Simulation summary

| compound | symmetry | system | theory | remark | result |
|---|---|---|---|---|---|
| Ni3Au6Sn2Bi | P3m1 | - | SevenNet-l3i5 (machine-learned potential) | - | elastic tensor component C11 116.3 GPa; elastic tensor component C12 113.8 GPa; elastic tensor component C13 73.51 GPa; elastic tensor component C33 75.04 GPa; elastic tensor component C44 5.64 GPa |
| NiCu3Al intermetallic | I4mm, no. 107 | - | EAM (force field) | doubtful: it relaxed to a cell whose proportions differ from the given one's by over 8% | elastic tensor component C11 107.7 GPa; elastic tensor component C12 114.0 GPa; elastic tensor component C13 106.9 GPa; elastic tensor component C33 122.1 GPa; elastic tensor component C44 66.83 GPa |
| Mn5Fe2Ni3 intermetallic | P4/mmm, no. 123 | - | MEAM (force field) | - | elastic tensor component C11 129.5 GPa; elastic tensor component C12 185.1 GPa; elastic tensor component C13 140.2 GPa; elastic tensor component C33 192.5 GPa; elastic tensor component C44 97.16 GPa |
| copper silicide Cu6Si | R-3m, no. 166 | - | PET-OMAD-S (machine-learned potential) | - | elastic tensor component C11 249.6 GPa; elastic tensor component C12 118.3 GPa; elastic tensor component C13 83.76 GPa; elastic tensor component C33 277.4 GPa; elastic tensor component C44 24.38 GPa |
| YAu5Al2 | I4/mmm | - | PET-OMat-S (machine-learned potential) | - | elastic tensor component C11 117.4 GPa; elastic tensor component C12 99.94 GPa; elastic tensor component C13 96.02 GPa; elastic tensor component C33 121.5 GPa; elastic tensor component C44 -27.34 GPa |
| Zn2Sn4Se5Te | P3m1, no. 156 | - | PET-OMAD-S (machine-learned potential) | - | elastic tensor component C11 34.82 GPa; elastic tensor component C12 64.15 GPa; elastic tensor component C13 29.52 GPa; elastic tensor component C33 55.96 GPa; elastic tensor component C44 -33.46 GPa |
| CaPt4In2Sn intermetallic | R-3m, no. 166 | same cell size and shape as CaAu4In2Sn | DFT (PBEsol) | - | elastic tensor component C11 87.36 GPa; elastic tensor component C12 72.51 GPa; elastic tensor component C13 36.93 GPa; elastic tensor component C33 -1.95 GPa; elastic tensor component C44 -0.14 GPa |
| hafnium niobium phosphide HfNb6P4 | P-6m2, no. 187 | - | DFT (PBEsol) | doubtful: the cell is unstable against strain in DFT | elastic tensor component C11 218.8 GPa; elastic tensor component C12 265.6 GPa; elastic tensor component C13 148.9 GPa; elastic tensor component C33 270.8 GPa; elastic tensor component C44 87.73 GPa |
| VNi intermetallic | Pm-3m, no. 221 | - | PET-OMat-S (machine-learned potential) | doubtful: the cell is unstable against strain in DFT | elastic tensor component C11 156.4 GPa; elastic tensor component C12 193.6 GPa; elastic tensor component C44 67.00 GPa |
| B2 PtTi | Pm-3m | at 16 GPa | EAM (force field) | - | elastic tensor component C11 188.7 GPa; elastic tensor component C12 211.4 GPa; elastic tensor component C44 90.57 GPa |
| RhNi3Cu3Al | R3m | - | MACE-MPA-0 (machine-learned potential) | - | elastic tensor component C11 279.3 GPa; elastic tensor component C12 127.2 GPa; elastic tensor component C13 80.67 GPa; elastic tensor component C33 285.5 GPa; elastic tensor component C44 31.46 GPa |
| cesium tantalum niobium sulfide Cs6TaNbS8 | P-43m, no. 215 | - | DFT (PBEsol) | doubtful: the cell is unstable against strain in DFT | elastic tensor component C11 40.37 GPa; elastic tensor component C12 2.41 GPa; elastic tensor component C44 -7.66 GPa |
| calcium niobium oxide Ca3Nb2O8 | R-3m, no. 166 | - | MACE-MPA-0 (machine-learned potential) | - | elastic tensor component C11 114.5 GPa; elastic tensor component C12 65.59 GPa; elastic tensor component C13 70.42 GPa; elastic tensor component C33 228.9 GPa; elastic tensor component C44 -90.08 GPa |
| KMnOSe | P4/nmm, no. 129 | - | PET-OMat-S (machine-learned potential) | not the ground state | elastic tensor component C11 22.05 GPa; elastic tensor component C12 80.71 GPa; elastic tensor component C13 23.21 GPa; elastic tensor component C33 70.79 GPa; elastic tensor component C44 5.09 GPa |
| RuAg | Pm-3m | - | optB88-vdW | doubtful: the cell is unstable against strain in DFT | elastic tensor component C11 158.2 GPa; elastic tensor component C12 184.7 GPa; elastic tensor component C44 137.0 GPa |
| CoAuCu3In | P3m1 | - | PET-OMat-S (machine-learned potential) | - | elastic tensor component C11 182.3 GPa; elastic tensor component C12 98.30 GPa; elastic tensor component C13 75.64 GPa; elastic tensor component C33 194.7 GPa; elastic tensor component C44 14.26 GPa |
| RuAuF6 | P-31c | - | DFT (PBEsol) | - | elastic tensor component C11 24.62 GPa; elastic tensor component C12 12.54 GPa; elastic tensor component C13 15.46 GPa; elastic tensor component C33 30.73 GPa; elastic tensor component C44 -4.04 GPa; highest spin magnetic moment among all atomic sites 1.574 Bohr magnetons |
| scandium indium carbide Sc2In2C | R-3m, no. 166 | - | PET-OMAD-S (machine-learned potential) | doubtful: the cell is unstable against strain in DFT | elastic tensor component C11 133.9 GPa; elastic tensor component C12 51.02 GPa; elastic tensor component C13 25.73 GPa; elastic tensor component C33 188.0 GPa; elastic tensor component C44 -146.9 GPa |
| Sr2CoPO6 | Fm-3m, no. 225 | - | MACE-MPA-0 (machine-learned potential) | - | elastic tensor component C11 131.7 GPa; elastic tensor component C12 148.7 GPa; elastic tensor component C44 108.0 GPa |
| HoLa2O4Cl | P4/mmm | - | SevenNet-0 (machine-learned potential) | - | elastic tensor component C11 134.4 GPa; elastic tensor component C12 54.33 GPa; elastic tensor component C13 24.68 GPa; elastic tensor component C33 98.39 GPa; elastic tensor component C44 -3.03 GPa |
| Au3Bi | I4/mmm | - | DFT (PBEsol) | doubtful: the cell is unstable against strain in DFT | elastic tensor component C11 114.9 GPa; elastic tensor component C12 140.2 GPa; elastic tensor component C13 112.8 GPa; elastic tensor component C33 141.3 GPa; elastic tensor component C44 -11.99 GPa |
| Sb2S3 | R-3c, no. 167 | - | DFT (PBEsol) | doubtful: the cell is unstable against strain in DFT | elastic tensor component C11 18.18 GPa; elastic tensor component C12 46.29 GPa; elastic tensor component C13 28.19 GPa; elastic tensor component C33 38.64 GPa; elastic tensor component C44 3.46 GPa |
| yttrium antimonide YSb2 | P4/nmm, no. 129 | same cell size and shape as USb2 | MACE-MPA-0 (machine-learned potential) | - | elastic tensor component C11 99.17 GPa; elastic tensor component C12 74.57 GPa; elastic tensor component C13 42.42 GPa; elastic tensor component C33 100.5 GPa; elastic tensor component C44 -41.34 GPa |
| titanium iron nitride Ti2FeN | P6_3/mmc, no. 194 | - | DFT (PBEsol) | - | elastic tensor component C11 352.4 GPa; elastic tensor component C12 89.78 GPa; elastic tensor component C13 105.6 GPa; elastic tensor component C33 377.1 GPa; elastic tensor component C44 34.80 GPa; Poisson's ratio (Voigt–Reuss–Hill average) 0.319 |